Calculated properties

r2SCAN+D3(BJ) predicts that 2H-NbSe2 has an a of 3.459 Å, a lattice constant c of 12.90 Å, a mass density of 6.229 g/cm^3, a ⟨dNN⟩ of 2.598 Å, a shortest bond length from Se to its first coordination sphere of 2.598 Å and a longest Se–neighbour distance in the first coordination sphere of 2.598 Å. Experimentally, it has a = 3.44 Å and a density of 6.3 g/cm³.
MACE-MPA-0 (machine-learned potential) gives Y3TaSe7 in Cmcm an arithmetic mean of the Voigt and Reuss shear moduli of 13.68 GPa, a modulus of elasticity (Hill average) of 37.76 GPa, a Poisson's ratio (Voigt–Reuss–Hill average) of 0.380, a longitudinal sound velocity vl (polycrystalline) of 3.514 km/s, an isotropic aggregate VS of 1.547 km/s and a Debye temperature from elastic constants of 174.6 K.
MACE-MPA-0 (machine-learned potential) predicts that Cu5AuAg2 in Imma, #74 has an isotropic aggregate VS of 1.890 km/s and a Debye temperature from elastic constants of 260.5 K.
LAK gives AlNi4 in I4/m, #87 (remark: doubtful: it includes the strain energy of another functional's geometry) a ΔEf of -0.18 eV atom⁻¹.